First-principles data

Ga2Ca3O6 in #139 | G0W0+BSE (remark: doubtful: the differences between the cells may be largely numerical noise or rounding) | optical gap (lowest bright exciton) 3.400 eV | lowest photon energy hν with α ≥ 10 μm⁻¹ 3.299 eV
Xe in Fm-3m | HSE06+BSE | optical gap (lowest bright exciton) 5.812 eV | refractive index n at 589 nm with electron-hole interaction 1.603; vs lab value: Xe (solid, Fm-3m): refractive index 1.49 (40 K)
delafossite AlCuO2 in #166, +2% uniaxial strain parallel to [0001] | HSE06+BSE | optical gap (lowest bright exciton) 3.576 eV | refractive index n at 589 nm with electron-hole interaction 2.468
hafnon (HfSiO4), -1% uniaxial strain parallel to [001] | HSE06+BSE | optical gap (lowest bright exciton) 6.592 eV | refractive index n at 589 nm with electron-hole interaction 2.015